Crystal; Space group; Case; Method; Result
trigonal TiS2; No. 164; isolated sheet, 5 monolayers; PBE+D3(BJ); "mean distance to the nearest neighbour 2.412 Å; height between the outermost atoms 25.16 Å; mean spacing of the layers 5.570 Å"
InAl2N3; Cmc21; (110) surface, 9.8 Å film; r2SCAN; "mean distance to the nearest neighbour 1.893 Å; distance between the film's outermost nuclei 8.080 Å; shortest distance between two atoms 1.787 Å"
orthorhombic ZnSiN2; Pna21; (100) surface, 10.5 Å film; PBEsol; "mean distance to the nearest neighbour 1.764 Å; distance between the film's outermost nuclei 8.993 Å; shortest distance between two atoms 1.645 Å"
WC-type MoN; -; (11-20) face, 7.1 Å slab; PBEsol; "mean distance to the nearest neighbour 2.102 Å; distance between the film's outermost nuclei 5.557 Å; shortest distance between two atoms 2.053 Å"
hexagonal WHfN2; No. 187; (11-20) face, 5.9 Å slab; PBE; "mean distance to the nearest neighbour 2.097 Å; distance between the film's outermost nuclei 4.542 Å; shortest distance between two atoms 2.008 Å"
tetragonal Nb5CN4; No. 87; (1 1 0) face, 19.7 Å slab; PBEsol; "mean distance to the nearest neighbour 2.124 Å; distance between the film's outermost nuclei 18.70 Å; shortest distance between two atoms 1.996 Å"
orthorhombic Hf4CN; No. 65; (0 1 0) face, 7.6 Å slab; PBE; "mean distance to the nearest neighbour 2.230 Å; distance between the film's outermost nuclei 6.656 Å; shortest distance between two atoms 2.195 Å"
hexagonal IrRu; No. 187; (11-20) face, 8.1 Å slab; PBEsol; "mean distance to the nearest neighbour 2.573 Å; distance between the film's outermost nuclei 6.527 Å; shortest distance between two atoms 2.569 Å"